Calculated properties

Formula; Symmetry; System; Functional; Remark; Result
Mg6InSn; P-6m2; -; MACE-MPA-0 (machine-learned potential); -; "elastic constant C44 14.10 GPa; Poisson's ratio (Hill average) 0.330; longitudinal speed of sound in a polycrystal 4.176 km/s; transverse speed of sound in a polycrystal 2.103 km/s; elastic Debye temperature 247.7 K"
Tl2CdZnF6; Fm-3m; on the lattice of Cs2CdZnF6; r2SCAN meta-GGA; -; calculated smallest direct gap 4.490 eV
WCu5; R32; lattice parameters set to WPt5 values; r2SCAN meta-GGA; -; net moment 0.3 μB/atom
MnCo2Al3; P4/mmm; -; DFT (PBEsol); -; "density of states within about 0.2 eV of the Fermi level 0.502 states/eV per atom; spin polarisation near the Fermi level -19.20 %; shear modulus (Hill average) 108.8 GPa; Young's modulus (Hill average) 270.4 GPa; elastic constant C11 301.2 GPa; elastic constant C12 116.3 GPa"
Sc2S; P-3m1; +3.6% strain along [1-100], no Poisson relaxation; HSE06 hybrid DFT; -; calculated band gap 0.0 eV
In3Ga2B2N7; R3m; -; r2SCAN meta-GGA; doubtful: the gap is so narrow that the bands may be inverted; mean electron mass 0.12 m_e
Ti2SiGeO8; I-4m2; lattice parameters set to Sn2SiGeO8 values; DFT (PBEsol); without LO-TO splitting; top optical phonon 848 cm-1
In2AlGaS4; C2; -; PET-OMat-S+D3(BJ) (machine-learned potential); -; "highest zone-centre vibration of the computed cell 453.4 cm⁻¹; energy of mixing from InAlS2 and InGaS2 in the P-1 structure 1.407 meV/atom"